r2SCAN+rVV10 run on C11H20N2O3 (P1) finished: elastic modulus c11 = 21.4 GPa, elastic modulus c12 = 13.7 GPa, elastic modulus c13 = 8.0 GPa, elastic modulus c22 = 38.3 GPa, elastic modulus c23 = 10.0 GPa, elastic modulus c33 = 17.8 GPa
r2SCAN+rVV10 run on Sr5CaTe6 (C2/m) finished: elastic modulus c44 = 31.8 GPa, elastic modulus c55 = 31.8 GPa, elastic modulus c66 = 24.2 GPa, elastic modulus c15 = -10.6 GPa, elastic modulus c25 = 10.6 GPa, elastic modulus c35 = 0.0 GPa
DFT (r2SCAN) run on Y2ScAlN (P4/mmm) finished: elastic modulus c11 = 204 GPa, elastic modulus c12 = 32.9 GPa, elastic modulus c13 = 56.5 GPa, elastic modulus c33 = 191 GPa, elastic modulus c44 = 80.8 GPa, elastic modulus c66 = 63.3 GPa
DFT (r2SCAN) run on Hf4ZrN5 (I4/m) finished: elastic modulus c16 = 52.6 GPa
DFT (r2SCAN) run on LaMgAg2 intermetallic (R-3m) finished: elastic modulus c11 = 94.4 GPa, elastic modulus c12 = 45.6 GPa, elastic modulus c13 = 44.9 GPa, elastic modulus c33 = 59.5 GPa, elastic modulus c44 = 23.3 GPa, elastic modulus c14 = 4.1 GPa
DFT (r2SCAN) run on Sc2RhPtAl4 intermetallic (Amm2) finished: elastic modulus c11 = 156 GPa, elastic modulus c12 = 108 GPa, elastic modulus c13 = 78.6 GPa, elastic modulus c22 = 202 GPa, elastic modulus c23 = 81.6 GPa, elastic modulus c33 = 190 GPa
DFT (r2SCAN) run on Sc4Ru3Ga intermetallic (R-3m) finished: elastic modulus c11 = 201 GPa, elastic modulus c12 = 110 GPa, elastic modulus c13 = 93.8 GPa, elastic modulus c33 = 218 GPa, elastic modulus c44 = 57.2 GPa, elastic modulus c14 = -10.6 GPa
DFT (r2SCAN) run on LuOs2Al10 intermetallic (Cmcm) finished: elastic modulus c44 = 80.1 GPa, elastic modulus c55 = 71.5 GPa, elastic modulus c66 = 57.6 GPa